Computed values

compound & space group & system & theory & remark & core-level O 1s binding-energy shift (relative to the same site in the perfect crystal) [eV] & core-level O 1s binding-energy shift (relative to the mean over O's sites in the perfect crystal) [eV] & initial-state part of the O 1s shift (relative to the same site in the perfect crystal) [eV] & final-state (screening) part of the O 1s shift (relative to the same site in the perfect crystal) [eV] \\
\hline
InGaZnO4 & P2/m & W on In's site next to Zn on Ga's site, Ga and Zn ordered in rows, charge +2, on the In site with 6 O at 2.15 to 2.21 Å, atom: O with 1 W at 1.84 Å, 1 Zn at 2.16 Å and 1 In at 2.30 Å, 1.8 Å from the defect & r2SCAN ΔSCF & such values missed their lab check & 1.23 & 1.12 & 1.50 & -0.27 \\